{"formula": "amorphous InGaZnO₄ quenched at 270 K/ps", "case": "Ga atom (bonded to 5 O; 3.43 Å from the defect) at interstitial H (charge -1; as H on metal; nearest metals Ga at 1.7 Å, In at 2.3 Å, Ga at 2.5 Å, Ga at 2.6 Å and Zn at 3.1 Å)", "xc": "r²SCAN", "remark": "not checked against measurements; a learned potential made the glass; usually not the lowest form at this charge; without the cell's charged background, about 0.2 eV higher per unit of positive charge; with the core hole its sign may differ", "Ga 1s binding energy shift without final-state effects, relative to the Ga average in the defect-free film [eV]": -0.28, "defect-induced initial-state shift in the Ga 1s binding energy of the same atom [eV]": 0.04}
{"formula": "Hf adatom on the Al/Hf-terminated (111) surface of CrB-type HfAl", "case": "ideal cut, lowest-energy termination", "xc": "GGA-PBEsol", "remark": "not checked against measurements; its lowest form is Hf on Al's site plus Al adatom", "effective formation energy with chemical potentials set by the stoichiometric bulk crystal at 300 °C [eV]": 1.13}
{"formula": "a 4-atom Ag cluster on bare MgO(100)", "case": "lowest form found, unreacted with the surface", "xc": "HSE06+D3(BJ)//r²SCAN+rVV10", "remark": "the same calculation in r2SCAN+rVV10 missed its lab check", "cluster binding energy per atom vs. separated adatoms on the surface (positive = bound) [eV]": 0.93, "average energy per atom needed to remove all atoms of the cluster from the surface to vacuum as free atoms [eV]": 1.64, "fragmentation energy into adsorbed clusters of 2 and 2 atoms [eV]": 1.02}
{"formula": "β-Si₃N₄", "sg": "P6₃/m", "case": "missing Si atom, net spin 1 μB at charge -3 and 0 μB at charge -4", "xc": "r²SCAN", "remark": "an unsure charge correction; such barriers missed their lab check, and real ones can be far lower", "E_b,n (classical, CC diagram, q = -3 before capture) [eV]": 0.52, "nonradiative electron capture barrier in the Marcus approximation, charge state -3 before capture [eV]": 0.72, "nonradiative hole capture barrier in the Marcus approximation, charge state -4 before capture [eV]": 1.50}
{"formula": "Zr surface vacancy on CrB-structured ZrAl(001) with mixed Al–Zr termination", "case": "ideal cut", "xc": "r²SCAN + transition-state theory with r²SCAN vibrations", "remark": "this method missed its lab check on pure metals' adatoms; its lowest form is Al vacancy plus Al on Zr's site; may include the magnetism of the slab's underside; uses lower magnetic states in which it wasn't relaxed; this ideal face wouldn't be stable in equilibrium", "log10 of the defect diffusion coefficient along [100] in cm²/s at 300 °C": -18.8, "log10(δD_s / cm³ s⁻¹) at 100 °C along [100], stoichiometric crystal": -46.1, "log10(δD_s / cm³ s⁻¹) at 300 °C along [100], stoichiometric crystal": -33.1, "log10(δD_s / cm³ s⁻¹) at 400 °C along [100], stoichiometric crystal": -29.5}
{"formula": "W(C₂H₄)Br(ads) on W(110)", "xc": "rev-vdW-DF2", "remark": "this method missed its lab check", "reaction energy to form it from solid tungsten and gaseous HBr, CH₄ and H₂ [eV]": -0.63}
{"formula": "SiF₄ on an a-Al₂O₃ slab with a surface density of 7.2 F per nm²", "case": "coverage 0.90 per nm², reacted: split into SiF3 (on Al, F and O) and F (on Al), 1 Si-F bond opened", "xc": "ωB97M-V//r²SCAN+rVV10", "remark": "not checked against measurements; one small patch, and a learned potential made the glass; the surface is metastable, as it has a lower form; other products may be lower", "reactive adsorption energy from the gas (negative if exothermic) [eV]": -1.45}
{"formula": "sandwich of non-crystalline Al₂O₃ between TaN(001) slabs (oxygen content raised by 4.8 atoms per nm²)", "case": "model's 80 O atoms bonded to three Al in the amorphous Al2O3 in a stack", "xc": "PBEsol on r²SCAN geometries", "remark": "atoms' shifts narrowly missed their lab check; one small model of the interface; the stack has a lower, rebuilt form; the shift's zero is unsure by a few tenths of an eV", "average O 1s binding energy shift without final-state screening, with zero at the mean line in amorphous Al₂O₃ at a distance of 3 to 5.5 Å from the metal [eV]": -0.15, "lowest O 1s binding energy shift in the initial-state approximation, relative to the average binding energy in amorphous Al₂O₃ at 3–5.5 Å from the metal [eV]": -1.40, "maximum initial-state contribution to the O 1s binding-energy shift, measured from the mean line 3 to 5.5 Å into the amorphous Al₂O₃ from the metal [eV]": 0.94}
{"formula": "gaseous SiH2Me2", "case": "name: dimethylsilane", "xc": "ωB97M-V without VV10//ωB97X-D3(BJ)", "dipole moment μ [D]": 0.77}
{"formula": "HF(a) → F(a) + H(a) dissociation step on the Al/Ni-terminated NiAl(110) facet", "xc": "r²SCAN+rVV10//rev-vdW-DF2", "remark": "not checked against measurements", "reaction energy with each species adsorbed separately [eV]": -1.18}
{"formula": "cubic diamond (C)", "case": "Al in an interstitial position", "xc": "r²SCAN", "remark": "the spin is unsure; a lower state may be missing", "number of singly occupied orbitals in the +3 charge state": 0.0, "number of singly occupied orbitals in the +2 charge state": 1, "number of singly occupied orbitals in the +1 charge state": 0.0, "number of singly occupied orbitals in the 0 charge state": 1, "number of singly occupied orbitals in the -1 charge state": 0.0, "number of singly occupied orbitals in the -2 charge state": 1}
{"formula": "reaction Ni(tmeda)* → Ni(CH3N(CH3)CH2CHN(CH3)CH3)* + H* on Ni(111)", "case": "tmeda: tetramethylethylenediamine", "xc": "harmonic transition-state theory on r²SCAN+rVV10//rev-vdW-DF2", "remark": "the same calculation in rev-vdW-DF2 missed its lab check on barriers; the barrier may be too low, as DFT didn't follow the whole path", "base-10 logarithm of the forward reaction rate constant in s⁻¹ at 200 °C": -2.7, "base-10 logarithm of the forward reaction rate constant in s⁻¹ at 300 °C": 0.2, "base-10 logarithm of the forward reaction rate constant in s⁻¹ at 400 °C": 2.3, "base-10 logarithm of the per-site reverse rate constant in s⁻¹ at 300 °C and unit coverages": 3.7}